Calculated properties

the reaction Ir(EtCp)(chd)* + O* → Ir(chd)* + cyclo[C(CH2CH3)(O)CHCHCHCH]* on Ir(100), chd: 1,3-cyclohexadiene by rev-vdW-DF2 (remark: DFT didn't follow the whole path) => d$_{TS}$(Ir-C), breaking bond 2.20 Å, d(C–O) at the transition state for the incipient bond 4.00 Å, absolute value of the transition-state imaginary frequency, frozen slab 61 cm^-1, transition-state net Bader charge of the adsorbate -0.55 e, ΔE$_{ZPE}$‡ for the forward reaction -0.08 eV
the gas-phase dissociation Te(tBu)Cl → TeCl + tBu by CCSD(T)//ωB97X-D3(BJ) (remark: not checked against measurements) => bond dissociation energy D_0 2.14 eV
α-cristobalite SiO2(101) with 4.9 single silanols per nm², band of the Si-O stretch of OH bonded to Si (mixed with the motion of the slab's own bonds; the lower in wavenumber of 2 such; 2 modes per cell) at the reacting site after the step O-SiMe3* + SiCl4 → O-SiCl3* + SiMe3Cl (earlier: SiMe3(NMe2) binds at O-H and loses NMe2 as HNMe2), 1.6 nm² cell by rev-vdW-DF2 (remark: the product may have lower forms) => average length of the stretching bonds 1.643 Å
hydroxylated hexagonal La2O3(0001), with 10.0 OH per nm², C atom (in C8H20N2OTa; bonded to N and 3 C) of the adsorbed product of the step O-Ta(NtBu)(NEt2)2* + H2O → O-Ta(NtBu)(NEt2)(OH)* + HNEt2 (earlier: Ta(NtBu)(NEt2)3 binds at O-H and loses NEt2 as HNEt2), coverage 0.83 per nm² by r2SCAN on r2SCAN+rVV10 geometries (remark: one of several forms of this termination; the surface is metastable, as it has a lower form; the product may have lower forms) => ground-state QTAIM charge of C 0.53 e
reaction Ru(chd)(CO)3* → Ru(cyclo[CH2CHCHCHCHCH])(CO)3* + H* on Ru(10-11), chd: 1,3-cyclohexadiene by RPBE//rev-vdW-DF2 (remark: this method puts whole depositions too far uphill; an adsorbate's ring lies on the surface, and has nearly left its metal) => ΔE$_{rxn}$ (species adsorbed separately) -0.74 eV
NH$_{2}$/NH-terminated β-Si$_{3}$N$_{4}$(0001) (6.0 NH$_{2}$ nm⁻², 6.0 NH nm⁻²), band of the twist of CH2 bonded to two C (the higher in wavenumber of 2 such; one mode per cell) at the reacting site after the step Ru(chd)(CO)3 → Ru(chd)(CO)2* + CO (chd = 1,3-cyclohexadiene), 1.5 nm² surface cell by rev-vdW-DF2 (remark: not checked against measurements; the product may have lower forms) => out-of-plane IR intensity per cell 0.0 km/mol
Hf(NMe2)4 adsorbed on graphite(0001), intact molecule, surface coverage 0.77 nm^-2 by RPBE-D3//r2SCAN+rVV10 (remark: not checked against measurements) => E$_{ad}$ (negative values indicate attraction to the surface) -0.75 eV
a-In-Zn-O (cation ratio In:Zn = 2:1), In atom (bonded to 5 O; 2.64 Å from the defect) at interstitial H (charge +1; as a hydroxyl; nearest metals In at 2.6 Å, In at 2.6 Å, In at 2.7 Å, Zn at 2.8 Å and Zn at 2.9 Å) by HSE06 on r2SCAN geometries (remark: such values missed their lab check, which had only other elements; a learned potential made the glass) => C_Q(¹¹⁵In) -358 MHz
gallium on the silicon site near the interface of Si$_{3}$N$_{4}$ on polar-face Al$_{0.25}$Ga$_{0.75}$N, 5.6 Å into the amorphous Si3N4 from interface 1, the metal face, (0001), of Al0.25Ga0.75N against Si3N4, at a site bonded to 4 N, Fermi level at the VBM of Al0.25Ga0.75N, against α-Ga and Si by HSE06 (remark: one site in one model; a hybrid's energy for a metal is a doubtful reference; not checked against measurements) => defect formation energy in charge state 0 1.86 eV, defect formation energy in charge state -1 3.49 eV
amorphous indium gallium zinc oxide with an atomic ratio of In:Ga:Zn = 5:1:3, In atom (with a share of the trapped electrons; neighbours O at 2.13, 2.18 and 2.29 Å; nearest metal Zn at 2.63 Å; 2.85 Å from the defect) at interstitial H (charge -1; as a hydroxyl; nearest metals Ga at 2.3 Å, Zn at 2.4 Å, In at 2.7 Å, Zn at 2.8 Å and In at 2.9 Å) by r2SCAN (remark: such values missed their lab check, which had only other elements; a learned potential made the glass; it may ionize in a larger cell; metals trap two of the electrons, and in HSE06 such forms are almost never as stable as charge +1; includes a lasting rearrangement of the glass) => C_Q(¹¹⁵In) 182 MHz, η (EFG) 0.69
amorphous indium gallium zinc oxide with an atomic ratio of In:Ga:Zn = 1:3:6, O atom (bonded to 2 Ga and 1 Zn at 1.82 to 1.98 Å), defect-free quenched configuration #8 by r2SCAN (remark: such values missed their lab check; a learned potential made the glass) => ¹⁷O quadrupolar coupling constant C_Q 5.54 MHz, η (EFG) 0.22
bare Co(0001), surface Co atom (bonded to H and 9 Co, and to O of the adsorbate; 0.1 Å above the adsorbate-free surface's top heavy atom) beside the adsorbed product of the step H2O → OH* + H* (H2O dissociates at a bond to H), coverage 1.19 per nm² by PBEsol ΔSCF on r2SCAN+rVV10 geometries (remark: the product may have lower forms; about the mean of a spin-split line) => Co 2p3/2 core-level shift with respect to the substrate line -0.18 eV